Task: estimate the optB88-vdW//rev-vdW-DF2 result for the reaction Mo((CH3)3CN)2(N(CH3)2)2* + H* → Mo((CH3)3CN)2(N(CH3)2)* + HN(CH3)2* on Si-terminated tetragonal MoSi2(112) (remark: this method puts whole depositions too far uphill).
Answer: reaction energy for separately adsorbed reactants and products -0.95 eV

Q: What does transition-state theory on rev-vdW-DF2//r²SCAN+rVV10 give for the reaction O-H* + Si2H6 → O-SiH3* + SiH4 on amorphous Si$_{2}$N$_{2}$O with surface coverages of 1.7 nm⁻² for NH$_{2}$, 3.4 nm⁻² for OH and 3.4 nm⁻² for NH (surface cell area 1.18 nm², p = 10 Pa) (remark: this method missed its lab check on sticking probabilities; its edge-sharing tetrahedra may be unusually reactive; one patch of a glass that a learned potential made; the slab has a lower form; with estimated vibrations)?
A: The log10 of the surface reaction rate constant relative to the adsorbed state, k in s⁻¹, T = 250 °C is -3.3.

Task: estimate the RPBE result for V_Rh-V_Si divacancy in orthorhombic Rh$_{2}$Si (Pnma) (remark: the same calculation in r2SCAN missed its lab check on diffusion in compounds; a lower path may exist).
Answer: c-axis diffusion activation energy Q, E$_{f}$ + E$_{m}$, stoichiometric composition at 300 °C 3.76 eV

Q: What does r2SCAN give for Th at the Ir(111)/3C-SiC(111) coincidence interface with Si-terminated SiC (interfacial solute density of one atom per 0.77 nm², 4:3 surface cells in coincidence at 30°, SiC side strained by 1.9% and 1.9%) (remark: not checked against measurements; an idealized interface, with no sites tried inside the SiC)?
A: The ΔE$_{seg}$ for the most stable segregation site, bulk Ir substitutional reference (negative = attractive) is -1.76 eV.

Task: estimate the optB88-vdW//rev-vdW-DF2 result for Ru–ring bond cleavage on Al-terminated RuAl(100) (Ru(cyclo[CCHCHCHCHCH])* → Ru* + cyclo[CCHCHCHCHCH]*) (remark: this method puts whole depositions too far uphill).
Answer: reaction energy for separately adsorbed reactants and products 0.59 eV

Q: What does RPBE give for a Cu–vacancy defect pair (Cu$_{\mathrm{Rh}}$–V$_{\mathrm{Rh}}$) in face-centered cubic elemental rhodium (lowest-energy state along the hop path) (remark: a rival form or path lies close; the same calculation in PBEsol missed its lab check)?
A: The trace of the relaxation volume tensor is -5.8 Å³.

Q: What does r²SCAN+rVV10 with HSE06 band edges give for N at an interstitial site in 2H-molybdenum(IV) selenide (remark: a lower state may be missing)?
A: The ε(0/-) − E$_{v}$ is 0.65 eV and the E$_{c}$ − ε(0/-) is 0.75 eV.

Q: What does ωB97M-V/SMD//B3LYP-D4 with 12 explicit outer waters and a learned potential's vibrations give for the aqueous conversion of [Ti(C3H6NO2)(OH)3(H2O)] (octahedral, singlet, ligand bound by 1 amine N and 1 carboxyl O) to [Ti(C3H7NO2)(OH)4(H2O)] (octahedral, singlet, ligand bound by 1 carboxyl O, protonated at amine N) (balanced by liquid water; ligand, in any protonation state: β-alaninate) (remark: not checked against measurements; unsure by about 10 kJ/mol)?
A: The standard Gibbs free energy change at 25 °C is 16.0 kJ/mol.

Q: What does r2SCAN give for Cl on O's site in a stack of amorphous Al2O3 between Mo(110) electrodes (9.0 Å from the electrode's outer plane at interface 2, in the amorphous Al2O3, at a site bonded to 3 Al, 8.9×10¹³ per cm²) (remark: one site in one model; the defect moves or rebonds away from this site; includes a wider rearrangement of the stack; a lone defect's would differ; not checked against measurements)?
A: The formation energy at the metal gate Fermi level, chemical potentials from Cl$_{2}$ and O$_{2}$ molecules is 3.64 eV.

Q: What does ωB97M-V//r²SCAN+rVV10 give for the reaction [C4H9O3P]H* + Hf(MeCp)2Me(OMe) → [C4H9O3P]Hf(MeCp)2(OMe)* + CH4 (Hf(MeCp)2Me(OMe) = methoxo(methyl)bis(methylcyclopentadienyl)hafnium) at a full inhibitor layer of butylphosphonic acid (bound by BuPO3H2 + OH* → PC4H10O3* + H2O; 3.3 per nm²), less one molecule per cell, on amorphous HfO$_{2}$ with 6.7×10¹⁴ OH/cm² (1.19 nm² supercell) (remark: not checked against measurements; one patch of a glass that a learned potential made)?
A: The reaction energy from the separated reactants to the adsorbed products is -2.57 eV and the ΔE, separated reactants → separated products is -2.33 eV.

Task: estimate the r²SCAN-D4//ωB97X-D3(BJ) result for the gas-phase dissociative ionization e⁻ + SiBr(OMe) → Si(OMe)⁺ + Br + 2 e⁻ (remark: not checked against measurements).
Answer: thermodynamic energy threshold E$_{thr}$ at 0 K 10.35 eV

Q: What does r2SCAN give for an O atom (bonded to 4 In; 2.80 Å from the defect) at an O vacancy holding two H (charge +2; as one H on metal and a hydroxyl; the missing O was bonded to 1 In and 2 Ga; nearest metals Ga at 1.8 Å, Ga at 1.9 Å, In at 2.4 Å, Ga at 3.4 Å and In at 3.8 Å) in amorphous In-Ga-O with In:Ga = 1:1 (remark: not checked against measurements; a learned potential made the glass; without the cell's charged background, about 0.2 eV higher per unit of positive charge; with the core hole its sign may differ)?
A: The O 1s binding energy shift in the initial-state approximation, relative to the O mean in the pristine film is 0.03 eV and the change in the atom's initial-state O 1s binding energy on introducing the defect is 0.30 eV.

Task: estimate the r²SCAN on HSE06 geometries result for a lattice vacancy in diamond-cubic germanium (at the measured lattice, charge -3, spin 1/2, about C1 symmetry, nucleus: Ge with 3 Ge at 2.49 to 2.53 Å, with the most spin) (remark: probably depends on the cell's size; sensitive to the k-mesh; the isotropic part lacks core polarization).
Answer: isotropic component of the germanium-73 hyperfine tensor -160 MHz and b(⁷³Ge) (hyperfine tensor with A∥ = a + 2b) -6.89 MHz

Task: estimate the PBEsol on r²SCAN geometries result for W vacancy in amorphous W$_{2}$N (site average) (remark: not checked against measurements; a learned potential made the glass; sites were chosen for an easy hop of the host's atom).
Answer: E$_{vac}$^f (reference: elemental bulk W) 1.07 eV

Q: What does r2SCAN give for an O atom (bonded to 4 In; 2.78 Å from the defect) at an O vacancy (charge 0; the missing O was bonded to 3 In; nearest metals In at 1.9 Å, In at 2.0 Å, In at 2.3 Å, In at 3.5 Å and In at 3.8 Å) in amorphous phase of In-Ga-Zn-O with 10:1:1 cation stoichiometry (remark: not checked against measurements; a learned potential made the glass; it may ionize in a larger cell; with the core hole its sign may differ)?
A: The O 1s binding energy shift in the initial-state approximation, relative to the O mean in the pristine film is 0.20 eV and the change in the atom's initial-state O 1s binding energy on introducing the defect is 0.29 eV.

Q: What does LAK give for Mg3Pt2Al (Fd-3m) (r2SCAN structure)?
A: The mean Fermi velocity v$_{F}$ is 6.47 ×10⁵ m/s.

Q: What does DD-RSH-CAM give for substitutional C in diamond cubic elemental silicon?
A: The single stable charge state of the dopant is 0.00 e.

Task: estimate the r²SCAN+rVV10 result for a pseudomorphic Co film on the bare Ta-terminated θ-TaN(0001) surface (remark: this method missed its lab check on wetting; the slab's magnetism may be an artefact; the reference is hcp Co, though this method puts fcc lower).
Answer: per-atom energy of deposited monolayer 1 relative to the unstrained bulk metal (negative if the film wets the substrate) -0.13 eV, ΔE per atom for adding monolayer 2 from unstrained bulk metal 0.36 eV, ΔE per atom for adding monolayer 3 from unstrained bulk metal 0.48 eV and formation energy of the first monolayer per unit area, from the bulk metal and the bare substrate -0.29 J/m2

Q: What does RPBE//r²SCAN+rVV10 give for the etch step (*Ge)(*GeH)(*Si)Si(OH) + HF(g) + HF(g) → (*GeH)(*Si)SiF(OH) + *GeH + HF(g) (HF breaking the Si-Ge back bond, with a second HF as the proton's relay) on Si0.5Ge0.5(100), with OH on each dimer's Si and H on its Ge, on alternate sides of the row (at the Si that starts bonded to O at 1.66, Si at 2.36, Ge at 2.39 and Ge at 2.47 Å, whose 2.39 Å bond breaks, 1.22 nm² cell) (remark: r2SCAN+rVV10 missed its lab check on barriers; one random arrangement of the alloy)?
A: The reaction barrier measured from the adsorbed initial state is 1.56 eV, the ΔE‡ measured from the separated reactants is 0.87 eV and the backward barrier from the surface-bound products is 1.15 eV.

Q: What does PW6B95-D3(BJ)//ωB97X-D3(BJ) give for the reactant complex of the gas-phase abstraction Ru(EtCp)2 + CH3 → Ru(cyclo[C(CH2CH2)CHCHCHCH])(EtCp) + CH4 (2S+1 = 2) (remark: not checked against measurements)?
A: The enthalpy minus the summed enthalpies of the isolated reactants, all at 298 K is -7.3 kJ/mol.

Task: estimate the r2SCAN result for an O atom (bonded to 1 In, 1 Ga and 2 Zn; 3.43 Å from the defect) at interstitial H (charge -1; as H on metal; nearest metals Ga at 1.6 Å, In at 2.1 Å, In at 2.7 Å, Zn at 3.3 Å and In at 3.4 Å) in glassy InGaZnO$_{4}$ (remark: not checked against measurements; a learned potential made the glass; usually not the lowest form at this charge; without the cell's charged background, about 0.2 eV higher per unit of positive charge; with the core hole its sign may differ).
Answer: O 1s binding energy shift in the initial-state approximation, relative to the O mean in the pristine film -0.06 eV and change in the atom's initial-state O 1s binding energy on introducing the defect -0.04 eV

Task: estimate the rev-vdW-DF2 result for the SiI$_{4}$ adsorbate on (021)-oriented C49 TiSi$_{2}$ terminated by its Si plane (lattice constants a < c < b) (remark: some starts fell apart, so it may be short-lived).
Answer: ΔE$_{ZPE}$ upon adsorption 0.01 eV, net QTAIM charge on the adsorbate -0.03 e, adsorption-induced work function change at a coverage of one adsorbate per 1.36 nm² -0.16 eV and maximum harmonic vibrational wavenumber of the adsorbate 386 1/cm

Task: estimate the LC-ωPBE-D3(BJ)/SMD//B3LYP-D4 result for the breaking of the Si-Ge bond in a cluster model of SiGe, SiH$_{2}$F-GeH$_{3}$, on reaction with F⁻ in the aqueous phase (explicit solvation by 3 further H2O, 1 mol dm⁻³ etchant, by an associative mechanism) (remark: this method missed its lab check; in ωB97M-V/SMD it lies below a neighboring minimum, so is no barrier from that side).
Answer: G(TS2) − ΣG(isolated reactants) for the Si–O bond-forming step at 25 °C 57.1 kJ/mol

Q: What does scalar-relativistic ωB97M-V give for an isolated Li⁰–Os⁰ atom pair (lowest-energy state found, zero impact parameter, as a function of c.m. collision energy) (remark: not checked against measurements; lacks spin-orbit coupling, which matters here)?
A: The closest-approach distance at 1 eV is 1.623 Å, the closest-approach distance at 3 eV is 1.469 Å, the closest-approach distance at 10 eV is 1.218 Å, the closest-approach distance at 30 eV is 0.980 Å and the closest-approach distance at 100 eV is 0.738 Å.